C2N2O6S2 in C2/c / r2SCAN+D3(BJ)-ATM / calculated smallest direct gap 4.196 eV
Ca2Zr2S3O3 in Fmm2 / r2SCAN / CBM effective mass 0.52 m0
V3Se4 in P-1 / r2SCAN (remark: doubtful: it relaxed to a cell whose proportions differ from the given one's by over 8%) / calculated band gap 0.05 eV
V2CrCu in P4/mmm / PET-OMat-S (machine-learned potential) / V/N 12.6 Å³ per atom
scheelite-type NaO4I, +1% isotropic strain within the (001) plane / PBEsol / out-of-plane strain ε⊥ for the (001) orientation -0.731 %
AuSnBi in P-43m, using the AgSnBi cell parameters / HSE06 / calculated band gap 0.00 eV
MgMnSe2 in P-4m2, +2% equibiaxial strain in (001), other strain components zero / TASK / total magnetic moment per atom 1.25 μB/atom
Fe5CoNi in R3m / PBEsol (remark: doubtful) / formation energy 0.05 eV atom⁻¹